Simulation summary

[DFT (r2SCAN)] Mn₂Be₆SnAs₆ [P3̄1m]: shear modulus = 44 GPa, Young's modulus E = 111 GPa
[DFT (r2SCAN)] w-BN [P63mc]: shear modulus = 405 GPa, Young's modulus E = 903 GPa; vs measured: BN (cubic, F-43m): shear modulus 405 GPa (polycrystal, 298 K); BN (h-BN, P63/mmc): Young's modulus 84 GPa (ceramic, 298 K)
[r²SCAN+U] LiVO2 [C2/m]: shear modulus = 82 GPa, Young's modulus E = 203 GPa
[r²SCAN+rVV10] Cd₃Zn₅Br₁₆ [C2]: shear modulus = 7 GPa, Young's modulus E = 18 GPa